Simulation summary

Formula; Space group; Case; Theory; Result
Cu2Te2O5Cl2; P-4; -; r2SCAN; "B/G 1.55; longitudinal speed of sound 3.33 km s⁻¹; shear sound velocity 1.96 km s⁻¹; mean sound velocity vm 2.17 km s⁻¹; Debye characteristic temperature 251 K; amorphous limit of the lattice thermal conductivity 0.61 W m-1 K-1"
CaY2Pd9; P4/mmm; -; r2SCAN; "real part of the dielectric function at 633 nm 9.8; dielectric loss factor ε″ at 633 nm wavelength 13"
SbO2(OH); Fdd2; -; r2SCAN; "effective hole mass parallel to a 8.3 m0; hole mass along the b-axis 8.4 m0; mh* along c 8.8 m0"
K3NaFeCl6; C2/m; -; r²SCAN+U+rVV10; "Na-site Vzz -0.48 ×10²¹ V/m²; quadrupole asymmetry parameter for sodium 0.34; Na quadrupolar coupling constant CQ (absolute value) 1.20 MHz; highest ν_NQR(Na) 0.610 MHz; Fe-site Vzz 20.4 ×10²¹ V/m²; quadrupole asymmetry parameter for iron 0.08"
Ag5BiTe4; Pmmn; -; r²SCAN+rVV10 shifted to the HSE06 gap; "n∞ 4.12; electronic part of the relative permittivity (εel) 17.0; refractive index at 589 nm 4.72; birefringence in the long-wavelength limit 0.967; birefringence at 589 nm 0.660; direct-transition absorption onset at α = 1 × 10⁴ cm⁻¹ 0.68 eV"
Sc3TaCo4; Pmmm; -; r2SCAN; "ε2 at 0.5 eV excluding the intraband (Drude) term 52; ε2 at 0.75 eV excluding the intraband (Drude) term 20; ε2 at 1 eV excluding the intraband (Drude) term 12; ε2 at 1.25 eV excluding the intraband (Drude) term 13; ε2 at 1.5 eV excluding the intraband (Drude) term 15; ε2 at 2 eV excluding the intraband (Drude) term 16"
BaAg2Te2; P-1; -; r²SCAN+rVV10; "E_hull 44 meV per atom; cohesion energy 3.59 eV per atom; density ρ 6.62 g cm⁻³; ΔEf with SOC -0.866 eV per atom"
La3Fe4Ga4; I-43m; -; r2SCAN; "nearest-neighbour bond length d(Fe–Ga) 2.47 Å; nearest-neighbour bond length d(La–Ga) 3.17 Å"
Ni2Rh4Zn; C2/m; -; r2SCAN; "resistivity–mean free path product along the worst axis 15.3 ×10⁻¹⁶ Ω m²; spin polarisation of the current -21 %"
ScMnGa2; Cmcm; -; r2SCAN; "free-carrier plasma energy without interband screening 3.90 eV; minimum Drude plasma frequency over polarization directions 3.49 eV; energy of the lowest-lying plasmon 14.51 eV; −ε′/ε″ (633 nm) 0.07; solar absorptance of an opaque sample 45 %; daylight transmission at 10 nm thickness 24 %"
GaRhO3; R-3; -; r2SCAN; "O-site Vzz -6.57 ×10²¹ V/m²; quadrupole asymmetry parameter for oxygen 0.39; O quadrupolar coupling constant CQ (absolute value) 4.07 MHz; highest ν_NQR(O) 1.18 MHz"
Au6GaGe; P-1; -; r2SCAN; DOS(EF) (with SOC) 0.33 per eV per atom
Sr2Pt2Zn15; R-3m; -; r2SCAN; "ε2 at 0.5 eV excluding the intraband (Drude) term 155; ε2 at 0.75 eV excluding the intraband (Drude) term 95; ε2 at 1 eV excluding the intraband (Drude) term 63; ε2 at 1.25 eV excluding the intraband (Drude) term 39; ε2 at 1.5 eV excluding the intraband (Drude) term 26; ε2 at 2 eV excluding the intraband (Drude) term 17"
Y8Ir; P-62m; -; r2SCAN; ΔHf -0.20 eV per atom
Y2RhPtGa4; Amm2; -; r2SCAN; "CIE 1976 lightness 77; a* 2; b* coordinate in CIELAB colour space 5; CIELAB chroma 6"
ScIr2Al; Fm-3m; 193Ir Mössbauer spectrum; r2SCAN; "Ir isomer shift δ (vs. Ir metal) -0.06 mm/s; Ir quadrupole splitting 0.00 mm/s"